{"formula": "In2Al5PAs6", "sg": "Cm", "case": "+5.4% shear strain between [100] and [010]", "xc": "DFT-PBE", "mean electron mass [electron masses]": 0.08}
{"formula": "In3GaSe4", "case": "sheet, +4.8% uniaxial strain in its plane, at right angles to a shortest lattice vector, other dimensions held", "xc": "DFT-PBE", "mean electron mass [electron masses]": 0.16}
{"formula": "K4ZnP2", "sg": "#20", "case": "biaxially strained by +3% in the (001) plane", "xc": "DFT (LDA)", "mean electron mass [electron masses]": 0.24}
{"formula": "bismuth titanate", "sg": "#12", "case": "4 GPa", "xc": "DFT-PBE", "mean electron mass [electron masses]": 0.62}
{"formula": "bixbyite-type alumina", "xc": "DFT-r2SCAN", "mean electron mass [electron masses]": 0.38}
{"formula": "hexagonal InGaO3", "case": "biaxially strained by +2% in the (0001) plane", "xc": "mBJ", "mean electron mass [electron masses]": 0.31}
{"formula": "CsNaBeF4", "sg": "#173", "xc": "DFT-PBEsol", "mean electron mass [electron masses]": 0.56}
{"formula": "monoclinic nickel diphosphide", "case": "biaxially strained by +1.6% in the (100) plane", "xc": "WC", "remark": "doubtful: the gap is so narrow that the bands may be inverted", "mean electron mass [electron masses]": 0.10}